Simulation summary

LiCN₄H₂O, freestanding sheet by r²SCAN+D4 → E_vac − E_VBM 5.9 eV